Computed values

[r²SCAN] Mg2GeSe4 (Fd-3m), at 1.5 GPa: V/N = 22.5 Å3/atom
[PBEsol] orthorhombic GaB2P3 (Imm2): V/N = 14.0 Å3/atom